rev-vdW-DF2 run on alpha-cristobalite SiO₂ (101) surface carrying 4.9 × 10¹⁴ single silanols/cm², band of the scissor of CH2 bonded to C and O (3 modes per cell) at the reacting site after the step O-H* + Hf(OEt)4 → O-Hf(OEt)3* + EtOH, 1.6 nm² supercell (remark: such values missed their lab check in r2SCAN+rVV10; the product may have lower forms) finished: harmonic vibrational frequency (intensity-weighted average) = 1457 1/cm
RPBE at r2SCAN's lattice run on gallium nitride, P_{N}–V_{N} complex, charge +1, C1 symmetry, local vibrational mode: the 3rd highest of 3, mainly a stretch of Ga-P, in a phonon gap (remark: its lab check passed, but had no case like this) finished: harmonic frequency = 444 1/cm
r2SCAN+rVV10 run on bare monoclinic ZrO2(-111), band of the rock of CH3 bonded to N (mixed with the antisymmetric N-C stretch of CH3 bonded to N; the 2nd highest in wavenumber of 3 such; 3 modes per cell) at the reacting site after the step SiMe3(NMe2) → SiMe3* + NMe2*, 1.3 nm² cell (remark: such values missed their lab check in r2SCAN+rVV10; the product may have lower forms) finished: harmonic vibrational frequency (intensity-weighted average) = 1124 1/cm, harmonic frequency ω of the deuterated analog (D for H) = 971 1/cm
PBEsol at r2SCAN's lattice run on hafnon (hafnium silicate), Al_{Si}–V_{O} complex, charge 0, Cs symmetry, local vibrational mode: the 2nd highest of 2, mainly a stretch of O-Al, in a phonon gap (remark: its lab check passed, but had no case like this) finished: harmonic frequency = 804 1/cm
PBEsol run on β-Si₃N₄(0001) with NH₂ and NH coverages of 6.0 and 6.0 nm⁻², band of the rock of CH3 bonded to O (4 modes per cell) at the reacting site after the step N-H* + SiPh(OMe)3 → N-SiPh(OMe)2* + MeOH, 1.5 nm² supercell (remark: such values missed their lab check in r2SCAN+rVV10; the product may have lower forms) finished: harmonic vibrational frequency (intensity-weighted average) = 1155 1/cm
rev-vdW-DF2 run on hexagonal La₂O₃(0001) hydroxylated to 10.0 OH groups per nm², band of the O-H stretch of hydrogen-bonded OH bonded to Hf and two La (one mode per cell) at the reacting site after the step O-H* + HfCl4 → O-HfCl3* + HCl, 1.2 nm² supercell (remark: such values missed their lab check in r2SCAN+rVV10; one of several forms of this termination; the product may have lower forms) finished: harmonic vibrational frequency = 3434 1/cm
RPBE at r2SCAN's lattice run on baddeleyite-type hafnium oxide, Ba_{Hf}–S_{O} complex, charge +4, at a 3-fold site of O, C1 symmetry, local vibrational mode: the highest of 3, mainly a stretch of O-S (remark: its lab check passed, but had no case like this) finished: harmonic frequency = 906 1/cm
HSE06-D3(BJ) run on bare (10-10) facet of AlN, band of the antisymmetric Al-N stretch of N bonded to three Al and Hf (the 2nd highest in wavenumber of 3 such; one mode per cell) at the reacting site after the step Hf(NMe2)4 → Hf(NMe2)3* + NMe2*, 0.9 nm² supercell (remark: the product may have lower forms) finished: harmonic vibrational frequency = 726 1/cm
PBEsol run on clean Mo(110), band of the C-C stretch of CH bonded to two C and Mo (mixed with the bend of CH bonded to two C and two Mo; C-C stretch of CH bonded to two C and two Mo; the 2nd highest in wavenumber of 3 such; one mode per cell) at the reacting site after the step C5H5* → C5H4* + H* (earlier: Cp is adsorbed alone), 1.1 nm² supercell (remark: such values missed their lab check in r2SCAN+rVV10; the product may have lower forms) finished: harmonic vibrational frequency = 1277 1/cm
rev-vdW-DF2 run on hydroxylated alpha-Al₂O₃ (1-102) carrying 4.1 × 10¹⁴ terminal and 4.1 × 10¹⁴ bridging OH per cm², band of the bend of OH bonded to three Al (the 2nd highest in wavenumber of 4 such; one mode per cell) at the reacting site after the step O-H* + SiMe3(NMe2) → O-SiMe3* + HNMe2, 1.2 nm² supercell (remark: such values missed their lab check in r2SCAN+rVV10; the product may have lower forms) finished: harmonic vibrational frequency = 1194 1/cm
PBEsol run on amorphous InGaZnO4 with 6.9 OH per nm², band of the Ga-O stretch of OH bonded to Ga (the lower in wavenumber of 2 such; one mode per cell) at the reacting site after the step O-H* + AlMe3 → O-AlMe2* + CH4, 1.2 nm² cell (remark: such values missed their lab check in r2SCAN+rVV10; one small patch, and a learned potential made the glass; the product may have lower forms) finished: harmonic vibrational frequency = 592 1/cm
r2SCAN+rVV10 run on Ge(100)-(2×1), with one H on each dimer atom, gain peak (mostly the symmetric C-H stretch of CH3 bonded to N) in the infrared difference spectrum (after less before, reacting groups only, field normal to the surface, 20 cm-1 line width) of the step Ge-H* + Hf(NEtMe)4 → Ge-Hf(NEtMe)3* + HNEtMe, 1.3 nm² cell (remark: the product may have lower forms) finished: harmonic vibrational frequency = 2904 1/cm